Simulation summary

## YZrSb (P4/nmm)
PET-MAD-S 1.6 (machine-learned potential) results
Γ-point frequency of the computational cell's topmost phonon branch: 221.2 1/cm

## PbGeSi₄ (Cm)
PET-OMat-S (machine-learned potential) results
Γ-point frequency of the computational cell's topmost phonon branch: 480.6 1/cm

## Zn₂MgSrH₇F (Amm2)
PET-MAD-S 1.6+D3(BJ) (machine-learned potential) results
Γ-point frequency of the computational cell's topmost phonon branch: 1687 1/cm

## CuTi₂ZrN (P4/mmm)
PET-MAD-S 1.6 (machine-learned potential) results
Γ-point frequency of the computational cell's topmost phonon branch: 726.2 1/cm

## Al₄Ni₃Y (Im3̄m)
PET-OMAD-S (machine-learned potential) results
Γ-point frequency of the computational cell's topmost phonon branch: 427.3 1/cm

## Al₃Ga₅Sb₂As₆ (Amm2)
HSE06 hybrid DFT results
Γ-point frequency of the computational cell's topmost phonon branch: 371.1 1/cm
mixing energy relative to Ga₅Al₃Sb₈ and Ga₅Al₃As₈ in the Amm2 structure: 17.10 meV per atom

## PbTl₂Cl₄ (C2/m)
SevenNet-0 (machine-learned potential) results
remark: doubtful: it relaxed to a cell whose proportions differ from the given one's by over 8%
Γ-point frequency of the computational cell's topmost phonon branch: 191.7 1/cm

## InTlSr₂Br₅Cl (P1)
r2SCAN meta-GGA results
Γ-point frequency of the computational cell's topmost phonon branch: 209.1 1/cm
mixing energy relative to Sr₂TlInBr₆ and Sr₂TlInCl₆ in the R3 structure: 0.445 meV per atom

## GaInCs₂Se₄ (C2)
PET-OMat-S+D3(BJ) (machine-learned potential) results
Γ-point frequency of the computational cell's topmost phonon branch: 255.2 1/cm
mixing energy relative to CsGaSe₂ and CsInSe₂ in the C2/c structure: 4.780 meV per atom

## BaCsBr₃ (R3̄c)
PET-OMAD-S (machine-learned potential) results
Γ-point frequency of the computational cell's topmost phonon branch: 141.2 1/cm

## PtNaRbC₂ (P3m1)
r2SCAN meta-GGA results
Γ-point frequency of the computational cell's topmost phonon branch: 1835 1/cm

## AgLi₃Ba₄P₄ (Imm2)
HSE06 hybrid DFT results
Γ-point frequency of the computational cell's topmost phonon branch: 367.8 1/cm
mixing energy relative to BaAgP and BaLiP in the P63/mmc structure: 0.151 meV per atom

## MnWB4 (Immm)
MACE-MPA-0 (machine-learned potential) results
Γ-point frequency of the computational cell's topmost phonon branch: 888.7 1/cm

## NiIrSc₂ (Cmmm)
PET-OMat-S (machine-learned potential) results
Γ-point frequency of the computational cell's topmost phonon branch: 316.7 1/cm

## AlSe₂ (C2/m)
r2SCAN+D3(BJ) results
Γ-point frequency of the computational cell's topmost phonon branch: 393.9 1/cm

## Se₂PtS₆ (C2/m)
PET-OMat-S+D3(BJ) (machine-learned potential) results
Γ-point frequency of the computational cell's topmost phonon branch: 334.2 1/cm

## CsPSO2 (Immm)
HSE06 hybrid DFT results
Γ-point frequency of the computational cell's topmost phonon branch: 1260 1/cm

## Sn2Ge2Te3Se5 (P1)
DFT (PBEsol) results
Γ-point frequency of the computational cell's topmost phonon branch: 286.2 1/cm
mixing energy relative to SnGeSe₄ and SnGeTe₄ in the P4̄2c structure: 5.488 meV per atom

## BiCu₂Ag₂Sb (P4̄m2)
MACE-MPA-0 (machine-learned potential) results
Γ-point frequency of the computational cell's topmost phonon branch: 156.2 1/cm
mixing energy relative to AgCuSb and AgCuBi in the F4̄3m structure: 0.034 meV per atom

## CdKSbBr₆ (P312)
r2SCAN meta-GGA results
Γ-point frequency of the computational cell's topmost phonon branch: 172.9 1/cm

## Ag₅Ge (Amm2)
PET-OMat-S (machine-learned potential) results
Γ-point frequency of the computational cell's topmost phonon branch: 157.2 1/cm

## InAuAgCa (F4̄3m)
MACE-MPA-0 (machine-learned potential) results
Γ-point frequency of the computational cell's topmost phonon branch: 180.8 1/cm
mixing energy relative to CaAg₂In and CaAu₂In in the Fm3̄m structure: -7.692 meV per atom

## Mg2SiTe4 (I-42m)
r2SCAN+D4 results
Γ-point frequency of the computational cell's topmost phonon branch: 367.6 1/cm

## GaInSbP (Cm)
PET-OMat-S+D3(BJ) (machine-learned potential) results
Γ-point frequency of the computational cell's topmost phonon branch: 336.8 1/cm
mixing energy relative to InGaP₂ and InGaSb₂ in the Cm structure: 41.07 meV per atom

## β-HgS (F4̄3m)
DFT (PBEsol) results
Γ-point frequency of the computational cell's topmost phonon branch: 271.1 1/cm

## Bi₂Na₃SbTe₆ (C2/m)
r2SCAN meta-GGA results
Γ-point frequency of the computational cell's topmost phonon branch: 150.6 1/cm
mixing energy relative to NaBiTe₂ and NaSbTe₂ in the R3̄m structure: 0.755 meV per atom

## SbSO₃F (P2₁/m)
r2SCAN meta-GGA results
Γ-point frequency of the computational cell's topmost phonon branch: 990.3 1/cm

## RbCsI₂ (P6̄m2)
DFT (PBEsol) results
Γ-point frequency of the computational cell's topmost phonon branch: 78.32 1/cm

## GaAl3AsP2Sb (Amm2)
HSE06 hybrid DFT results
Γ-point frequency of the computational cell's topmost phonon branch: 420.2 1/cm
mixing energy relative to GaAl₃As₃Sb and GaAl₃P₃Sb in the Amm2 structure: -1.947 meV per atom

## Zn₃MnTe₄ (P4̄2m), -0.8% (110) biaxial strain
PET-OMat-S+D3(BJ) (machine-learned potential) results
Γ-point frequency of the computational cell's topmost phonon branch: 216.6 1/cm
strain energy: 0.816 meV per atom
mean in-plane stress σ_∥ (positive = tensile): -0.594 GPa

## SnTiO₄ (I4₁md)
MACE-MPA-0+D3(BJ) (machine-learned potential) results
Γ-point frequency of the computational cell's topmost phonon branch: 760.9 1/cm
mixing energy relative to SnO₂ and TiO₂ in the P42/mnm structure: 41.00 meV per atom

## YCdRbBr₅Cl (P1)
HSE06 hybrid DFT results
Γ-point frequency of the computational cell's topmost phonon branch: 245.3 1/cm
mixing energy relative to RbCdYBr₆ and RbCdYCl₆ in the P312 structure: -0.292 meV per atom